Computed values

Task: estimate the PBEsol result for D0c Pt$_{3}$Al.
Answer: density of states within about 0.4 eV of the Fermi energy 0.514 states/eV per atom

Task: estimate the PBEsol result for hexagonal TiNbGe (#189).
Answer: density of states within about 0.4 eV of the Fermi energy 0.780 states/eV per atom

Task: estimate the LDA result for palladium replacing iridium in rhombohedral LiSr$_{3}$IrO$_{6}$ (#167) (1 of 4 replaced).
Answer: density of states within about 0.4 eV of the Fermi energy 0.382 states/eV per atom, spin polarisation near the Fermi level -24.25 %, total spin magnetic moment of the cell 4.864 Bohr magnetons and largest local spin magnetic moment μ$_{spin}$ 1.107 Bohr magnetons

Q: What does HSE06 give for I substituting for S (site 3 of 3) in hexagonal Ga2S3 (P61) (1 in 18) (remark: doubtful: it includes the strain energy of another functional's geometry)?
A: The substitution energy E$_{sub}$ is 1.97 eV.

Task: estimate the r²SCAN result for La substituting for Ba in BaRh3Ge2 (P6/mmm) (1 in 6).
Answer: density of states within about 0.4 eV of the Fermi energy 0.333 states/eV per atom

Q: What does r²SCAN give for Pb6S5Te (C2/m)?
A: The lattice parameter along the a axis is 7.423 angstrom, the b lattice parameter is 12.93 angstrom and the unit-cell edge length c is 7.440 angstrom.

Task: estimate the mBEEF result for a neutral Ge vacancy (next to 1 Ge and 3 Si) in Ge4Si9C (Cm) (28-atom cell) (remark: doubtful: a label or description may not fit the structure that was computed).
Answer: density of states within about 0.4 eV of the Fermi energy 0.176 states/eV per atom

Q: What does PBEsol give for tetragonal VFePtPd (1 0 0) (#119) (film 5.6 angstroms in thickness) (remark: doubtful)?
A: The surface energy per unit area is 2.58 J/m2.

Q: What does N12 give for 2H-vanadium(IV) selenide?
A: The theoretical highest occupied to lowest unoccupied eigenvalue gap is 0.000 eV.

Task: estimate the MS1 result for neutral antisite gallium on the carbon sublattice in rhombohedral Hf$_{2}$GaC (#160) (supercell size: 28 atoms).
Answer: density of states within about 0.4 eV of the Fermi energy 0.411 states/eV per atom

Task: estimate the PBEsol result for a neutral niobium vacancy in monoclinic TiNbSi$_{4}$ (#12) (vs. pure elements, 36 atoms/cell).
Answer: E$_{form}$ 1.78 eV

Task: estimate the PET-OMat-S (machine-learned potential) result for Al substituting for Cd in CdHgZn2S4 (Pm) (1 in 4).
Answer: substitution energy E$_{sub}$ -0.95 eV

Task: estimate the AM05+SOC result for triclinic Ti$_{8}$O$_{15}$ (#2).
Answer: density of states within about 0.4 eV of the Fermi energy 0.514 states/eV per atom, largest local spin magnetic moment μ$_{spin}$ 0.323 Bohr magnetons and magnitude of the largest atomic orbital magnetic moment 0.005 Bohr magnetons

Q: What does r²SCAN give for a neutral oxygen interstitial in tetragonal Ni$_{6}$Zn$_{2}$C (#123) (vs. pure elements, 36 atoms/cell)?
A: The E$_{form}$ is 0.42 eV.

Task: estimate the PBEsol result for trigonal Ti$_{2}$Co$_{4}$Al$_{3}$ (#164).
Answer: density of states within about 0.4 eV of the Fermi energy 0.683 states/eV per atom and largest local spin magnetic moment μ$_{spin}$ 0.459 Bohr magnetons

Q: What does r²SCAN give for hexagonal BaIr (#194)?
A: The lattice parameter along the a axis is 4.390 angstrom, the unit-cell edge length c is 18.11 angstrom, the calculated density is 7.243 g/cm^3, the mean nearest-neighbour distance is 2.916 angstrom and the minimum atomic pair distance r$_{min}$ is 2.534 angstrom.